Simulation summary

formula & space group & case & method & result \\
\hline
SrAsH & R3m, No. 160 & +0.75% biaxial strain in the (0001) plane & HSE06+BSE & 50th-percentile optical transition energy 3.883 eV \\
Y2OsNiGe4 & Amm2, No. 38 & - & PBEsol & θD from elastic constants 244.3 K \\